Compound; Symmetry; Theory; Lattice constant a [Å]; Lattice constant c [Å]
Zr2HfSiO8; I-4; PBE; 4.983; 10.52